Formula  Space group  Case  Theory  Remark  Result
wurtzite GaN  P6₃mc  hydrogen interstitial, charge 0, spin 1/2, about C3v symmetry, nucleus: Ga with 4 N at 1.94 to 1.96 Å, 3.8 Å from the atom with the most spin, mean of 3 alike  r²SCAN on HSE06 geometries  this charge is never the stable one  e²qQ/h for ⁶⁹Ga 2.76 MHz; net unpaired spin inside the atomic Voronoi polyhedron 0.002 electrons
β-Ga₂O₃  -  gallium vacancy, charge 0, spin 1/2, on the Ga site with 4 O at a mean 1.84 Å, about C1 symmetry, nucleus: Ga with 4 O at 1.80 to 1.99 Å, 2.76 Å from the atom with the most spin  HSE06  this charge is never the stable one  e²qQ/h for ⁶⁹Ga 50.0 MHz; asymmetry parameter η 0.82; net unpaired spin inside the atomic Voronoi polyhedron -0.001 electrons; s-projected spin magnetization within the atom's PAW sphere -0.002 electrons; integrated p spin density inside the atomic PAW sphere -0.003 electrons; atomic d spin population ρ_d (PAW sphere) 0.002 electrons